Computed values

formula, symmetry, theory, result
MgZnAl3, P21/m, r2SCAN, minimum zinc–aluminum bond distance d_min 2.56 Å; minimum magnesium–zinc bond distance d_min 2.76 Å
HgFe2Cl8, C2/m, r²SCAN+U+rVV10, per-atom electron population of the occupied Hg(5d) states 10; DOS-weighted average of E − E_VBM over occupied Hg 5d states -5.19 eV; per-atom electron population of the occupied Fe(3d) states 5.8; DOS-weighted average of E − E_VBM over occupied Fe 3d states -5.31 eV; per-atom electron population of the occupied Cl(3p) states 5.5; DOS-weighted average of E − E_VBM over occupied Cl 3p states -1.58 eV